DFT results

According to optB88-vdW, the InPd₂SrSi(100) surface in P4/nmm (thickness t = 8.7 Å) has a density of states within about 0.2 eV of the Fermi energy of 0.684 states/eV per atom.